Simulation summary

- conversion of HOCl and SiH₂(OH)(AsH₂) to HCl and SiH₂(OH)(OAsH₂) in an aqueous medium, undissociated molecules at 1 mol/L in pure water, no explicit solvent: ωB97M-V/C-PCM//B3LYP-D4 (remark: checked against only a few measurements) Gibbs energy of reaction at 25 °C -299.3 kJ/mol
- the aqueous reaction HOCl + Ge(OH)(SiH3)3 → HCl + Ge(OH)(SiH3)2(OSiH3), undissociated molecules at 1 mol/L in pure water, no explicit solvent: ωB97M-V/C-PCM//B3LYP-D4 (remark: checked against only a few measurements) Gibbs energy of reaction at 25 °C -358.9 kJ/mol
- the aqueous reaction NH2OH + GeH2(OH)(SiH3) → GeH2(OH)(ONH2) + SiH4, undissociated molecules at 1 mol/L in pure water, no explicit solvent: PBE0-D3(BJ)/SMD//B3LYP-D4 (remark: checked against only a few measurements) Gibbs energy of reaction at 25 °C -11.9 kJ/mol
- conversion of Si(NH₂)₃(OSiH₃) and H₂O₂ to Si(NH₂)₃(OOH) and SiH₃(OH) in an aqueous medium, undissociated molecules at 1 mol/L in pure water, no explicit solvent: DLPNO-CCSD(T)/CBS//B3LYP-D4 plus ωB97M-V/SMD solvation (remark: checked against only a few measurements) Gibbs energy of reaction at 25 °C 22.6 kJ/mol
- the aqueous reaction H2O + [Si(O)(OSiH3)3]⁻ → SiH3(OH) + [Si(O)(OH)(OSiH3)2]⁻, undissociated molecules at 1 mol/L in pure water, no explicit solvent: DLPNO-CCSD(T)/CBS//B3LYP-D4 plus ωB97M-V/SMD solvation (remark: checked against only a few measurements) Gibbs energy of reaction at 25 °C 9.6 kJ/mol
- aqueous H₂O + Al(NH₂)₂(NH₃)(NHAl(NH₂)₂(NH₃)) reaction that gives Al(OH)(NH₂)₂(NH₃) + Al(NH₂)₃(NH₃), undissociated molecules at 1 mol/L in pure water, no explicit solvent: ωB97M-V/SMD//B3LYP-D4 (remark: checked against only a few measurements) Gibbs energy of reaction at 25 °C -51.1 kJ/mol, electronic energy of reaction -23.9 kJ/mol
- reaction H₂O + Al(OH)₂(NHAlCl₂(H₂O))(H₂O) → Al(OH)₂(NH₂)(H₂O) + AlCl₂(OH)(H₂O) in water, undissociated molecules at 1 mol/L in pure water, no explicit solvent: r²SCAN-D4/SMD//B3LYP-D4 (remark: checked against only a few measurements) Gibbs energy of reaction at 25 °C -25.6 kJ/mol
- reaction H₂O + Ga(OH)₂(NHGaF(OH)(H₂O))(H₂O) → Ga(OH)₂(NH₂)(H₂O) + GaF(OH)₂(H₂O) in water, undissociated molecules at 1 mol/L in pure water, no explicit solvent: PBE0-D3(BJ)/SMD//B3LYP-D4 (remark: checked against only a few measurements) Gibbs energy of reaction at 25 °C 1.9 kJ/mol
- the aqueous reaction HCl + Al(OH)2(NHAlCl2(H2O))(H2O) → Al(OH)2(NH2)(H2O) + AlCl3(H2O), undissociated molecules at 1 mol/L in pure water, no explicit solvent: PBE0-D3(BJ)/SMD//B3LYP-D4 (remark: checked against only a few measurements) Gibbs energy of reaction at 25 °C -50.6 kJ/mol
- conversion of HF and SiF₃(CH₂Cl) to CH₃Cl and SiF₄ in an aqueous medium, undissociated molecules at 1 mol/L in pure water, no explicit solvent: ωB97M-V/SMD//B3LYP-D4 (remark: checked against only a few measurements; the continuum hydrates HF too weakly) Gibbs energy of reaction at 25 °C -122.6 kJ/mol, electronic energy of reaction -120.0 kJ/mol
- aqueous reaction H3PO4 + H8O7Si5 (SMILES O[Si]12O[SiH2]O[SiH](O[SiH2]O1)O[SiH2]O2) → H2O + H9O10PSi5 (SMILES O=P(O)(O)O[Si]12O[SiH2]O[SiH](O[SiH2]O1)O[SiH2]O2), undissociated molecules at 1 mol/L in pure water, no explicit solvent: ωB97M-V/C-PCM//B3LYP-D4 (remark: checked against only a few measurements) Gibbs energy of reaction at 25 °C 17.2 kJ/mol
- the aqueous reaction CH3C(O)OOH + SiH2(NH2)2 → CH3COOH + SiH(OH)(NH2)2, undissociated molecules at 1 mol/L in pure water, no explicit solvent: ωB97M-V/SMD//B3LYP-D4 (remark: checked against only a few measurements) Gibbs energy of reaction at 25 °C -449.7 kJ/mol, electronic energy of reaction -459.2 kJ/mol
- reaction H₂O + Al(OH)₂(OAlCl₂(H₂O))(H₂O) → AlCl₂(OH)(H₂O) + Al(OH)₃(H₂O) in water, undissociated molecules at 1 mol/L in pure water, no explicit solvent: PBE0-D3(BJ)/SMD//B3LYP-D4 (remark: checked against only a few measurements) Gibbs energy of reaction at 25 °C 44.5 kJ/mol
- conversion of HCl and AlCl₂(AsH₂)(H₂O) to AsH₃ and AlCl₃(H₂O) in an aqueous medium, undissociated molecules at 1 mol/L in pure water, no explicit solvent: PBE0-D3(BJ)/SMD//B3LYP-D4 (remark: checked against only a few measurements) Gibbs energy of reaction at 25 °C -98.3 kJ/mol
- the aqueous reaction Cl2 + Si2H6 → SiH3Cl + SiH3Cl, undissociated molecules at 1 mol/L in pure water, no explicit solvent: DLPNO-CCSD(T)/CBS//B3LYP-D4 plus ωB97M-V/SMD solvation (remark: checked against only a few measurements) Gibbs energy of reaction at 25 °C -359.1 kJ/mol
- conversion of HOCl and GeH₃(GeH₃) to HCl and GeH₃(OGeH₃) in an aqueous medium, undissociated molecules at 1 mol/L in pure water, no explicit solvent: LC-ωPBE-D3(BJ)/SMD//B3LYP-D4 (remark: checked against only a few measurements) Gibbs energy of reaction at 25 °C -263.8 kJ/mol
- the aqueous reaction SiF3(SiH3) + NH2OH → SiF3(ONH2) + SiH4, undissociated molecules at 1 mol/L in pure water, no explicit solvent: ωB97M-V/SMD//B3LYP-D4 (remark: checked against only a few measurements) Gibbs energy of reaction at 25 °C -101.6 kJ/mol, electronic energy of reaction -99.6 kJ/mol
- conversion of H₂O and GeF(OH)₂(GeH₃) to GeH₄ and GeF(OH)₃ in an aqueous medium, undissociated molecules at 1 mol/L in pure water, no explicit solvent: PBE0-D3(BJ)/SMD//B3LYP-D4 (remark: checked against only a few measurements) Gibbs energy of reaction at 25 °C 8.3 kJ/mol